{"formula": "Tl2HgReCl8", "sg": "P-1", "xc": "r2SCAN+rVV10", "EFG asymmetry (Re)": 0.95}
{"formula": "(O2)FeF6", "sg": "P-1", "case": "57Fe Mössbauer spectrum", "xc": "r2SCAN+rVV10", "EFG asymmetry (Fe)": 0.22}
{"formula": "Co4NiPt3", "sg": "Immm", "xc": "r2SCAN meta-GGA", "EFG asymmetry (Ni)": 0.44}
{"formula": "NbPtGe", "sg": "Pnma", "xc": "r2SCAN meta-GGA", "EFG asymmetry (Ge)": 0.29}
{"formula": "LaY2Ag", "sg": "P4/mmm", "xc": "r2SCAN meta-GGA", "EFG asymmetry (La)": 0.00, "EFG asymmetry (Y)": 0.00, "EFG asymmetry (Ag)": 0.00}
{"formula": "NbNiRhIr", "sg": "Pmmm, No. 47", "xc": "r2SCAN meta-GGA", "EFG asymmetry (Ni)": 0.62}
{"formula": "Ba₃Zn₄Si₂", "sg": "C2/m, No. 12", "xc": "r2SCAN meta-GGA", "EFG asymmetry (Si)": 0.42}
{"formula": "CuAuZn₅", "sg": "Imma, No. 74", "xc": "r2SCAN meta-GGA", "EFG asymmetry (Cu)": 0.09, "gold electric field gradient (Vzz) [×10²¹ V/m²]": -11.6, "EFG asymmetry (Au)": 0.12}
{"formula": "Pd₄AgAu", "sg": "P2/c, No. 13", "xc": "r2SCAN meta-GGA", "EFG asymmetry (Ag)": 0.10, "gold electric field gradient (Vzz) [×10²¹ V/m²]": 1.04, "EFG asymmetry (Au)": 0.23, "absolute value of eQV_zz/h at the gold nucleus [MHz]": 13.7, "highest Au NQR frequency [MHz]": 6.93}
{"formula": "AgSbTeSe", "sg": "Cm", "case": "121Sb Mössbauer spectrum", "xc": "r2SCAN+rVV10", "EFG asymmetry (Sb)": 0.05}
{"formula": "ScIrCuSi₂", "sg": "I-4m2, No. 119", "xc": "r2SCAN meta-GGA", "EFG asymmetry (Si)": 0.75}
{"formula": "LaAu₆Zn₆", "sg": "Immm, No. 71", "xc": "r2SCAN meta-GGA", "EFG asymmetry (La)": 0.09}
{"formula": "Pu₂Au₃Al₄Si₂", "sg": "Cmmm, No. 65", "xc": "r2SCAN meta-GGA", "EFG asymmetry (Si)": 0.16}
{"formula": "LaAu", "sg": "Pnma", "xc": "r2SCAN meta-GGA", "EFG asymmetry (La)": 0.14, "gold electric field gradient (Vzz) [×10²¹ V/m²]": 15.0, "EFG asymmetry (Au)": 0.74}
{"formula": "LaAu10Zn2", "sg": "Fmmm", "xc": "r2SCAN meta-GGA", "EFG asymmetry (La)": 0.14}
{"formula": "MnRhPtCu", "sg": "Pmmm, No. 47", "xc": "r2SCAN meta-GGA", "EFG asymmetry (Mn)": 0.28}